Simulation summary

| Compound | System | Theory | Remark | Quadrupole coupling C_Q of ¹⁷O [MHz] |
|---|---|---|---|---|
| reduced-density amorphous InGaZnO4 (ρ = 5.53 g cm⁻³) | O atom (bonded to 1 In, 1 Ga and 2 Zn; 3.31 Å from the defect) at an O vacancy holding two H (charge 0; as two H on metals; the missing O was bonded to 3 In and 1 Ga; nearest metals Ga at 1.9 Å, In at 2.3 Å, In at 2.4 Å, In at 2.8 Å and In at 3.6 Å) | HSE06 on r2SCAN geometries | such values missed their lab check; a learned potential made the glass; includes a lasting rearrangement of the glass | 3.76 |